Simulation summary

amorphous Si<sub>28</sub>B<sub>24</sub>N<sub>54</sub>C<sub>8</sub>H<sub>10</sub> cell representing SiBCN with 8 at.% H, reaction B-N + HF → B-F + H-N of one molecule with one B-N bond, at one representative 1.51 Å bond, attacked B coordinated to 2 N and 1 C, leaving N coordinated to 1 B and 2 Si at 124° and 140° to that bond by r2SCAN on r2SCAN+rVV10 geometries (remark: not checked against measurements; the glass is a bond-switching model; this glass's gap and easiest reactions may be those of defects) -> energy of the molecule beside the bond before it reacts (relative to the free gas and the empty glass) 0.42 eV
SiO<sub>2</sub> glass, reaction Si-O + HCl → Si-Cl + H-O of one molecule with one Si-O bond, breaking one 1.63 Å bond, chosen for its low saddle-point energy, between an attacked Si with 4 O ligands and a leaving O linking 2 Si at an angle of 122° by rev-vdW-DF2 on r2SCAN+rVV10 geometries (remark: not checked against measurements; a learned potential made the glass) -> energy of the molecule beside the bond before it reacts (relative to the free gas and the empty glass) -0.46 eV
hydrogenated amorphous silicon carbon nitride (SiCN:H) with 39 at.% H (model composition Si<sub>36</sub>N<sub>22</sub>C<sub>28</sub>H<sub>54</sub>), reaction Si-H + NH3 → Si-NH2 + H2 of one molecule with one Si-H bond, at one 1.49 Å bond picked for a low product, with the attacked Si bonded to 1 H, 2 N and 1 C, and the leaving H to 1 Si by r2SCAN on r2SCAN+rVV10 geometries (remark: not checked against measurements; the glass is a bond-switching model) -> energy of the molecule beside the bond before it reacts (relative to the free gas and the empty glass) -0.05 eV
amorphous SiC:H dielectric whose H atomic fraction is 42% (represented by Si<sub>40</sub>C<sub>44</sub>H<sub>60</sub>), reaction Si-CH3 + NH3 → Si-NH2 + CH4 of one molecule with one Si-CH3 bond, one Si–C bond (1.85 Å, chosen for a low saddle-point energy), Si under attack 4-fold coordinated by C, leaving C shared by 3 H and 1 Si at 105°, 111° and 116° to the bond by rev-vdW-DF2 on r2SCAN+rVV10 geometries (remark: not checked against measurements; the glass is a bond-switching model) -> energy of the molecule beside the bond before it reacts (relative to the free gas and the empty glass) -0.11 eV
porous organosilica glass (SiCOH) with Me/Si = 2/3 (simulation cell: Si<sub>27</sub>C<sub>18</sub>O<sub>45</sub>H<sub>54</sub>), reaction Si-CH3 + NH3 → Si-NH2 + CH4 of one molecule with one Si-CH3 bond, at one 1.84 Å bond picked for a low transition state and for a low product, with the attacked Si bonded to 3 O and 1 C, and the leaving C to 3 H and 1 Si at angles of 111°, 111° and 111° to the bond by rev-vdW-DF2 on r2SCAN+rVV10 geometries (remark: not checked against measurements; the glass is a bond-switching model) -> energy of the molecule beside the bond before it reacts (relative to the free gas and the empty glass) -0.36 eV
phosphorus-doped oxide (PSG) with 1 P per 8 Si (Si<sub>32</sub>P<sub>4</sub>O<sub>74</sub> cell), reaction Si-O + NH3 → Si-NH2 + H-O of one molecule with one Si-O bond, r(Si–O) = 1.65 Å, θ(Si–O–P) = 153°, one bond selected for low E<sub>TS</sub>, attacked Si CN = 4 (O), leaving O CN = 1 (P) + 1 (Si) by r2SCAN on r2SCAN+rVV10 geometries (remark: not checked against measurements; the glass is a bond-switching model) -> energy of the molecule beside the bond before it reacts (relative to the free gas and the empty glass) -0.35 eV
amorphous Si<sub>40</sub>O<sub>40</sub>N<sub>18</sub>C<sub>10</sub>H<sub>14</sub> cell representing SiOCN with 11 at.% H, reaction Si-N + NH3 → Si-NH2 + H-N of one molecule with one Si-N bond, at one 1.75 Å bond picked for a low transition state and for a low product, with the attacked Si bonded to 2 O and 2 N, and the leaving N to 3 Si at angles of 125° and 126° to the bond by rev-vdW-DF2 on r2SCAN+rVV10 geometries (remark: not checked against measurements; the glass is a bond-switching model) -> energy of the molecule beside the bond before it reacts (relative to the free gas and the empty glass) -0.63 eV